Simulation summary

Cl diffusion along the Σ11 (113)[1-10] symmetric tilt grain boundary in bcc Mo by r²SCAN (remark: this method missed its lab check) => Em^[1-10] (Cl interstitial/interstitialcy) 0.94 eV, Em^[33-2] (Cl interstitial/interstitialcy) 3.58 eV